{"compound": "Mn3Ga2Al2", "system": "(100) film, about 8 Å thick (on the ordered crystal's own axes), with In for the outermost Al", "method": "LDA", "DOS near EF (about ±0.2 eV) [states/eV per atom]": 0.731, "spin polarization ratio near the Fermi energy [%]": -28.45, "maximum local spin moment [μ_B]": 3.263}
{"compound": "RhPt4", "system": "(110)-oriented slab, ~9 Å slab cut parallel to the {210} planes of the cubic parent structure", "method": "HSE06", "DOS near EF (about ±0.2 eV) [states/eV per atom]": 0.692}
{"compound": "BaAuIn2Ge", "space_group": "I4mm", "system": "(100) surface, 9.3 Å film", "method": "HSE06", "DOS near EF (about ±0.2 eV) [states/eV per atom]": 0.568}
{"compound": "SrMg2Rh", "space_group": "Cmcm", "method": "r2SCAN", "DOS near EF (about ±0.2 eV) [states/eV per atom]": 0.472}
{"compound": "CuBiO3", "space_group": "Pnma, No. 62", "system": "(100) face, 13.2 Å thick film", "method": "HSE06", "DOS near EF (about ±0.2 eV) [states/eV per atom]": 0.229}
{"compound": "Ti4GeC2Bi", "space_group": "P-6m2, No. 187", "system": "(11-20) face, 7.9 Å thick film", "method": "r2SCAN", "remark": "doubtful", "DOS near EF (about ±0.2 eV) [states/eV per atom]": 0.546}
{"compound": "BaSr4Ca8", "space_group": "C2/m, No. 12", "system": "(001) face, 16.4 Å thick film", "method": "r2SCAN", "DOS near EF (about ±0.2 eV) [states/eV per atom]": 1.217}
{"compound": "WReTe4", "space_group": "P-1, No. 2", "system": "isolated sheet, number of layers: 1", "method": "HSE06+D3(BJ)", "DOS near EF (about ±0.2 eV) [states/eV per atom]": 0.224}
{"compound": "CoNi3Cu2", "space_group": "P3m1, No. 156", "system": "(11-20) face, 3.7 Å thick film", "method": "r²SCAN+rVV10", "DOS near EF (about ±0.2 eV) [states/eV per atom]": 0.756, "spin polarization ratio near the Fermi energy [%]": -59.99, "maximum local spin moment [μ_B]": 2.120}
{"compound": "TiBi2", "space_group": "I4/mcm", "system": "(101) surface, 8.9 Å film", "method": "HSE06", "DOS near EF (about ±0.2 eV) [states/eV per atom]": 0.506}
{"compound": "Mo6Ag", "space_group": "Fmmm, No. 69", "method": "optPBE-vdW", "DOS near EF (about ±0.2 eV) [states/eV per atom]": 0.640}
{"compound": "ordered Ta0.2Nb0.8", "space_group": "I4/m, No. 87", "system": "(001) face, 8.2 Å thick film", "method": "r2SCAN", "DOS near EF (about ±0.2 eV) [states/eV per atom]": 0.890}
{"compound": "Sc3Ru2NiSn3", "system": "(10-10)-oriented slab, thickness ≈ 13 Å, indices referred to the ordered cell, Ti substituted for the outermost Sc", "method": "HSE06", "DOS near EF (about ±0.2 eV) [states/eV per atom]": 0.488}
{"compound": "TiNb2Ru3", "space_group": "P4/mmm", "method": "WC", "DOS near EF (about ±0.2 eV) [states/eV per atom]": 0.994}
{"compound": "FeIr2", "space_group": "C2/m, No. 12", "system": "(100) face, 9.3 Å thick film", "method": "HSE06", "remark": "not the ground state", "DOS near EF (about ±0.2 eV) [states/eV per atom]": 0.500, "spin polarization ratio near the Fermi energy [%]": -15.11, "maximum local spin moment [μ_B]": 3.607}
{"compound": "Co3Pt3Ni", "space_group": "R3m, No. 160", "method": "r2SCAN", "DOS near EF (about ±0.2 eV) [states/eV per atom]": 0.926, "spin polarization ratio near the Fermi energy [%]": -63.76, "maximum local spin moment [μ_B]": 2.130}
{"compound": "YNpSb2", "space_group": "P4/mmm", "system": "(110) surface, 6.1 Å film", "method": "PBEsol+SOC", "DOS near EF (about ±0.2 eV) [states/eV per atom]": 1.524, "maximum local spin moment [μ_B]": 3.487, "maximum magnitude of the site-projected orbital moment [μ_B]": 4.154}
{"compound": "AgCuAl4", "space_group": "P3m1", "system": "(11-20) surface, 4.2 Å film", "method": "HISS", "remark": "doubtful: the cells may differ in a second way, such as a distortion that only some of them made, so their differences needn't come from the stated change", "DOS near EF (about ±0.2 eV) [states/eV per atom]": 0.398}
{"compound": "Y4RuCu3", "system": "(110)-oriented slab, ~7 Å thick, outermost Cu replaced by Zn", "method": "EV93", "remark": "doubtful", "DOS near EF (about ±0.2 eV) [states/eV per atom]": 0.992}
{"compound": "TaMo5", "space_group": "P-3m1, No. 164", "system": "(11-20) face, 8.9 Å thick film", "method": "r2SCAN", "remark": "doubtful", "DOS near EF (about ±0.2 eV) [states/eV per atom]": 0.686}
{"compound": "Co5Pd", "space_group": "P4/mmm, No. 123", "system": "(110) face, 5.4 Å thick film", "method": "r2SCAN", "DOS near EF (about ±0.2 eV) [states/eV per atom]": 0.785, "spin polarization ratio near the Fermi energy [%]": -67.50, "maximum local spin moment [μ_B]": 2.111}
{"compound": "Ta3Al", "space_group": "Cmcm", "system": "(010) surface, 4.7 Å film", "method": "PBEsol", "DOS near EF (about ±0.2 eV) [states/eV per atom]": 1.056}
{"compound": "NbAlC", "space_group": "P4/nmm, No. 129", "system": "(110) face, 4.4 Å thick film", "method": "r²SCAN+rVV10", "remark": "doubtful", "DOS near EF (about ±0.2 eV) [states/eV per atom]": 0.484}
{"compound": "Ru3Rh2CoAl6", "space_group": "Immm, No. 71", "system": "(001) face, 12.5 Å thick film", "method": "HSE03", "DOS near EF (about ±0.2 eV) [states/eV per atom]": 0.287}